Computed values

Compound & Symmetry & System & Method & Remark & Result \\
\hline
tetragonal TiPd₁₄Sn & P4/mmm, no. 123 & - & r2SCAN meta-GGA & - & unit-cell parameter a 5.582 angstrom; lattice constant c 7.784 angstrom \\
tetragonal MoSn₂O₆ & P4₂/mnm, no. 136 & (001) slab, t_film = 14.6 Å & HSE06 hybrid DFT & doubtful: it includes the strain energy of another functional's geometry & E_surf 0.76 J/m² \\